DFT results

Re_3 cluster on β-Si3N4(10-10) with 4.5 NH2 and 4.5 NH groups per nm² (lowest form found, unreacted with the surface) was studied in r2SCAN+rVV10 (remark: this method missed its lab check; may include a change of the surface itself; rests on an intact structure that is metastable against reacting with the surface; the flat form isn't level), where its E_b/n relative to isolated adatoms (positive = attractive) equals 2.72 eV, its adatom detachment energy (one atom, final state an isolated adatom) equals 4.14 eV, its energy per atom relative to the bulk metal equals 4.48 eV and its mean adsorption energy per atom relative to free atoms (positive = exothermic) equals 3.48 eV.
Within DFT (PBEsol), a 2-atom Pt cluster on Si(100)-(2×1), with one H on each dimer atom (lowest form found, including any reaction with the surface) (remark: the same calculation in r2SCAN+rVV10 missed its lab check; an atom lies within the surface; the lowest form lies wholly beneath the top layer; it reacts with the surface, and a lower structure may well be missing) is found to have an E_b/n relative to isolated adatoms (positive = attractive) of 0.09 eV and an energy per atom relative to the bulk metal of 0.37 eV.
Within rev-vdW-DF2, a 6-atom Pd cluster on bare GaAs(110) (lowest form found, unreacted with the surface) (remark: the same calculation in r2SCAN+rVV10 missed its lab check; an atom lies within the surface; a larger cell may hold a lower, longer shape; rests on an intact structure that is metastable against reacting with the surface) is found to have an E_b/n relative to isolated adatoms (positive = attractive) of 0.03 eV, an energy per atom relative to the bulk metal of 0.41 eV, a mean adsorption energy per atom relative to free atoms (positive = exothermic) of 3.61 eV and an E_3 + E_3 − E_N (adsorbed clusters, N the total number of atoms) of 0.40 eV.
an adsorbed Sb4 cluster on the basal plane of monolayer 1T-SnS2 (lowest form found, unreacted with the surface) was studied in rev-vdW-DF2 (remark: the same calculation in r2SCAN+rVV10 missed its lab check; a cluster changed between flat and heaped in this method; the flat form isn't level), where its E_b/n relative to isolated adatoms (positive = attractive) equals 1.05 eV, its adatom detachment energy (one atom, final state an isolated adatom) equals 1.56 eV, its mean adsorption energy per atom relative to free atoms (positive = exothermic) equals 2.56 eV and its E_2 + E_2 − E_N (adsorbed clusters, N the total number of atoms) equals 2.38 eV.
Within r2SCAN+rVV10, a supported Fe_3 cluster on bare InP(110) (lowest form found, including any reaction with the surface) (remark: this method missed its lab check; an atom lies within the surface; it reacts with the surface, and a lower structure may well be missing) is found to have an E_b/n relative to isolated adatoms (positive = attractive) of 0.25 eV, an energy per atom relative to the bulk metal of 0.93 eV and a mean adsorption energy per atom relative to free atoms (positive = exothermic) of 3.95 eV.